DFT results

Calculations on vacancy-mediated migration of Re in AlSc (Pm-3m) (on Al's site, paired with a vacancy of Al) with r²SCAN (remark: not checked against measurements) yield a solute–vacancy binding energy (positive = attractive) of -0.06 eV.
Calculations on Sb migration by the vacancy mechanism in Ni2Al3 (P-3m1) (on Al's site, paired with a vacancy of Al) with PBEsol on r2SCAN geometries (remark: not checked against measurements; the host rearranges differently round the pair and the lone vacancy; in the lowest pair an atom of Ni has filled the Al vacancy and left its own site empty) yield a solute–vacancy binding energy (positive = attractive) of 0.89 eV.
With PBEsol on r2SCAN geometries, we obtain for Zn migration by the vacancy mechanism in OsAl (Pm-3m) (on Os's site, paired with a vacancy of Os) (remark: not checked against measurements) a solute–vacancy binding energy (positive = attractive) of 0.27 eV.
With r²SCAN, we obtain for vacancy-mediated migration of Cr in zirconium disilicide (Cmcm) (on Zr's site, paired with a vacancy of Zr, axes c < a < b) (remark: not checked against measurements; may not be converged with the cell's size) a solute–vacancy binding energy (positive = attractive) of 0.06 eV.
Calculations on vacancy-mediated migration of Pd in tantalum nitride (P-62m) (on Ta's site, paired with a vacancy of Ta) with PBEsol on r2SCAN geometries (remark: not checked against measurements; may not be converged with the cell's size) yield a solute–vacancy binding energy (positive = attractive) of 0.14 eV.